formula & case & theory & remark & Bader charge of the reacting Hf atom at the transition state [e] & Bader charge of the reacting Al atom at the transition state [e] & Bader charge of the reacting C atom at the transition state [e] & Bader charge of the reacting O atom at the transition state [e] & Bader charge of the reacting H atom at the transition state [e] \\
\hline
hydroxylated m-HfO₂(-111) slab carrying 2.3 terminal OH and 2.3 bridging OH groups per square nanometre & reaction O-AlMe2* + H2O → O-AlMe(OH)* + CH4 (co-reactant's ligand exchange; following O-H* + AlMe3 → O-AlMe2* + CH4; the grafted Al is bonded to one O and one OH of the surface), 1.31 nm² surface cell & r²SCAN+rVV10 & charges from the smooth valence density & 2.68 & 2.39 & -0.56 & -1.26 & 0.42 \\